First-principles data

## amorphous InGaZnO4 of low density (5.53 g/cm³), O atom (bonded to 2 In and 1 Ga; 3.28 Å from the defect) at an O vacancy holding one H (charge -1; as H on metal; the missing O was bonded to 1 In and 2 Ga; nearest metals Ga at 1.6 Å, In at 2.3 Å, Ga at 2.6 Å, Zn at 3.5 Å and Ga at 3.5 Å)
r²SCAN results
remark: not checked against measurements; a learned potential made the glass; metals trap two of the electrons, and in HSE06 such forms are almost never as stable as charge +1; includes a lasting rearrangement of the glass; without the cell's charged background, about 0.2 eV higher per unit of positive charge; with the core hole its sign may differ
initial-state O 1s binding-energy shift (relative to its element's mean in the defect-free film): -0.04 eV
initial-state O 1s binding-energy shift (relative to the same atom without the defect): -0.09 eV